With r²SCAN+DMFT on the frontier bands at 600 K, paramagnetic, we obtain for KV4O8 (space group I4/m) (bands: r2scan, kelvin: 600) a paramagnet's gap by DMFT on the frontier bands of 0.0 eV and a paramagnet's lasting local moment along one axis by DMFT on the frontier bands of 1.1 μB.
Calculations on VCo intermetallic (space group Pm-3m) with DFT (r2SCAN) yield a shear modulus of 105 GPa and a Young's modulus of 270 GPa.
Calculations on ordered Sn0.5Ge0.5O2 (space group P2/c) with DFT (r2SCAN) yield a magnetic moment of 0.00 μB/atom.
With r²SCAN+U, we obtain for Co3Cu3Te2O12 (space group I213) a bulk modulus of 162 GPa.
Calculations on YAP (yttrium orthoaluminate) with hybrid DFT (HSE06) yield a scattering efficiency of the strongest Raman line above 50 cm⁻¹ in HSE06 of 17.9 10⁻⁹ per cm and steradian, a scattering efficiency of all the Raman lines above 50 cm⁻¹, longitudinal ones aside, in HSE06 of 98.5 10⁻⁹ per cm and steradian, a share of the strongest Raman line in the spectrum's area, in HSE06 of 18 % and a highest vibration at Γ, without the longitudinal shift, in HSE06 of 739 cm⁻¹.
With DFT (r2SCAN), we obtain for HfFeAl (space group Cmcm) a shear modulus of 94 GPa and a Young's modulus of 228 GPa.
With HSE06+D3, we obtain for ordered HgTe0.8S0.2 (space group R3m) a volume of 31.7 Å³/atom.
With r²SCAN+DMFT at 600 K, we obtain for CaV2O5 (calcium vanadium oxide) (space group Pmmn) a magnetic ions' share of the states at the poorer edge of that gap of 84 %.